Computed values

## clean W(110), reaction Ru(tmm)(CO)3 → Ru(tmm)(CO)2* + CO* (Ru(tmm)(CO)3 = tricarbonyl(trimethylenemethane)ruthenium) at a full inhibitor layer of aniline (bound by aniline → C6H6N* + ½ H2; 2.7 per nm²), surface cell area 1.48 nm², p = 10 Pa
transition-state theory on optB88-vdW//r2SCAN+rVV10 results
remark: not checked against measurements; with estimated vibrations
Arrhenius E_a of the reaction from the adsorbed state at 250 °C: 0.37 eV
log10 of the rate constant from the adsorbed state in s⁻¹ at 250 °C: 6.8
log10 k_r (reverse reaction, k_r in s⁻¹) at 250 °C: 4.3
log10 of the forward rate per site in s⁻¹ at 250 °C, ignoring the reverse reaction: 0.2

## bare TiN(100), SiH3(NSi2H6) adsorbed on a full inhibitor layer of butanethiol (bound by BuSH → C4H9S* + ½ H2; 5.6 per nm²), less one molecule per cell,, 1.78 nm² cell
optB88-vdW//r2SCAN+rVV10 results
remark: not checked against measurements; its electronic state is in doubt; the reference layer relaxed to a lower form
molecular E_ads, negative for exothermic adsorption: -0.56 eV

## amorphous HfO2 with 6.7 OH per nm², reaction [C7H7N]H* + Hf(NMe2)4 → [C7H7N]Hf(NMe2)3* + HNMe2 (Hf(NMe2)4 = tetrakis(dimethylamido)hafnium) at a full inhibitor layer of p-toluidine (bound by toluidine + OH* → C7H8N* + H2O; 4.2 per nm²), less one molecule per cell,, 1.19 nm² cell
optB88-vdW//r2SCAN+rVV10 results
remark: not checked against measurements; one patch of a glass that a learned potential made; other bonds change too
final-state energy with products adsorbed, relative to reactants at infinite separation: 0.48 eV
reaction energy from the separated reactants to the separated products: -0.23 eV

## clean Co(0001), dichlorobis(cyclopentadienyl)hafnium adsorbed, surface cell area 0.84 nm², p = 10 Pa
transition-state theory on rev-vdW-DF2//r2SCAN+rVV10 results
remark: this method missed its lab check on desorption; crowded by its periodic images; the adsorbed molecule has a nearly broken bond
log10(equilibrium coverage) of the molecularly adsorbed species at 250 °C, as a fraction of sites and with reactions neglected: 0.0

## amorphous SiO2 with 4.1 OH per nm², reaction O-H* + Ru(EtCp)2 → O-Ru(EtCp)* + EtCpH (Ru(EtCp)2 = bis(ethylcyclopentadienyl)ruthenium) at a full inhibitor layer of benzotriazole (bound by benzotriazole + OH* → C6H4N3* + H2O; 2.1 per nm²), 1.45 nm² cell, gas at 10 Pa
transition-state theory on rev-vdW-DF2//r2SCAN+rVV10 results
remark: not checked against measurements; one patch of a glass that a learned potential made; the separated products may be too high; the slab has a lower form; with estimated vibrations
log10 of the desorption rate constant of the gaseous product in s⁻¹ at 250 °C: 11.1

## Ru(0001) surface covered by a quarter monolayer of oxygen on hcp sites in a (2×2) pattern, reaction Hf(NMe2)4 → C8H23HfN4* + H* (by C-H scission, on the surface's metal atoms; Hf(NMe2)4 = tetrakis(dimethylamido)hafnium) at a full inhibitor layer of aniline (bound by aniline → C6H6N* + ½ H2; 4.0 per nm²), surface cell area 1.76 nm², p = 10 Pa
transition-state theory on rev-vdW-DF2//r2SCAN+rVV10 results
remark: not checked against measurements; with estimated vibrations
Arrhenius E_a of the reaction from the adsorbed state at 250 °C: 1.58 eV
log10 of the rate constant from the adsorbed state in s⁻¹ at 250 °C: -5.5
log10 of the reaction probability per surface collision at 250 °C: -19.9

## clean Mo(110), reaction InCp → C5H4In* + H* (by C-H scission; InCp = (cyclopentadienyl)indium) at a full inhibitor layer of butanethiol (bound by BuSH → C4H9S* + ½ H2; 5.9 per nm²), 1.54 nm² supercell
optB88-vdW//r2SCAN+rVV10 results
remark: not checked against measurements; the inhibitors move aside, over an unknown barrier
final-state energy with products adsorbed, relative to reactants at infinite separation: 1.62 eV

## clean Cu(111), reaction Rh(acac)3 → C15H20O6Rh* + H* (by C-H scission; Rh(acac)3 = tris(acetylacetonato)rhodium), 1.48 nm² supercell
r2SCAN+rVV10 results
d_TS(C–H) of the bond cleaved in the reaction: 1.54 Å
lower limit of the transition-state imaginary frequency: 1060 cm⁻¹
zero-point energy correction to the transition-state energy relative to the separated reactants: -0.24 eV